First-principles data

hexagonal UFeAl [P-62m]
functional: PBEsol+SOC
remark: doubtful
magnetic moment per atom: 0.10 μB/atom

cubic ZrRuFeAl [F-43m]
functional: r2SCAN
magnetic moment per atom: 0.22 μB/atom

Mn3Pd3Pt2Ni2 [P4mm]
functional: HSE06
remark: doubtful: it relaxed to a cell whose proportions differ from the given one's by over 8%
magnetic moment per atom: 1.61 μB/atom

rhombohedral CrAlF6 [R-3]
functional: HLE16
magnetic moment per atom: 0.38 μB/atom

monoclinic NiOF3 [C2/m], -0.8% axial strain in the [010] direction
functional: r2SCAN
magnetic moment per atom: 0.40 μB/atom

tetragonal Fe5Te4 [I4/m]
functional: MVS
magnetic moment per atom: 1.56 μB/atom

Co9ZnGa2 [P4/mmm], -4.5% biaxial strain in the (001) plane
functional: PBEsol
magnetic moment per atom: 1.00 μB/atom

rhombohedral Mg2FeCu3 [R-3m]
functional: TASK
remark: not the ground state
magnetic moment per atom: 0.48 μB/atom

tetragonal CrIr2Ni9 [P4/mmm]
functional: PBEsol
magnetic moment per atom: 0.19 μB/atom

hexagonal MnCrP2 [P6_3/mmc], at the lattice parameters of MnWP2
functional: r2SCAN
magnetic moment per atom: 1.22 μB/atom

VScO3 [P63/mmc]
functional: LDA
magnetic moment per atom: 0.40 μB/atom

MnZrF6 [R-3]
functional: PBE0
magnetic moment per atom: 0.62 μB/atom

tetragonal TiFe2CoNi [P4mm], at the lattice parameters of MnFe2CoNi
functional: PBEsol
magnetic moment per atom: 0.99 μB/atom

tetragonal Ti8Co3Cu5 [P4mm]
functional: mBEEF
magnetic moment per atom: 0.23 μB/atom

orthorhombic MoCoPt2 [Pmm2], parallel spins
functional: PBEsol
magnetic moment per atom: 0.49 μB/atom

antifluorite potassium hexachlororhenate
functional: MVS
remark: not the ground state
magnetic moment per atom: 0.33 μB/atom